1. gaseous CoC4O4 in the saturated vapor over solid Co2(CO)8, P21/m phase, molecular solid, 4 formula units in each primitive cell: r2SCAN-D4//rev-vdW-DF2 (remark: the same calculation in rev-vdW-DF2 missed its lab check on differences between like compounds; melting and decomposition are ignored; this method overstates metal-organics' vapor pressures, on average over tenfold) gas-phase mole fraction at the 1 Torr saturation temperature 1.1e-07
2. elementary step TaBr₂* → TaBr* + Br* on the N-terminated (10-11) surface of ε-phase TaN: r2SCAN+rVV10//rev-vdW-DF2 (remark: the same calculation in rev-vdW-DF2 missed its lab check; the top lies below the separated reactants or products) E_TS − E_IS, with the adsorbed reactant as initial state -0.01 eV